DFT results

At the PET-OMat-S (machine-learned potential) level, Cu$_9$In$_2$Ge in #139 (I4/mmm configuration, 56% heteroatomic pairs) shows a V/N of 13.8 Å3/atom.